| crystal | space group | method | average distance between Hf and its 2 nearest neighbours [Å] |
|---|---|---|---|
| Zr2Hf3TiO2 | Imm2 | DFT-r2SCAN | 2.188 |
| Hf2ZrC | C2/m | DFT-r2SCAN | 2.256 |